## MnNiZn6 [P4/mmm, tetragonal]
DFT-LDA results
computed band-gap energy: 0.00 eV